Simulation summary

Calculations on a B atom (in BClHO; bonded to O and Cl, and to O of the surface) of the adsorbed product of the step O-BCl2* + H2O → O-BCl(OH)* + HCl (earlier: BCl3 binds at O-H and loses Cl as HCl) on α-cristobalite SiO2(101) with 4.9 single silanols per nm² (coverage 0.61 per nm²) with r2SCAN on r2SCAN+rVV10 geometries (remark: the product may have lower forms) yield a Bader charge on B in the ground state of 2.29 e, a final-state Bader charge of B, including the core-hole charge of 1.71 e and an extra electrons in the adsorbate's Bader volumes with the core hole relative to the ground state (overestimate of charge transfer) of 0.45.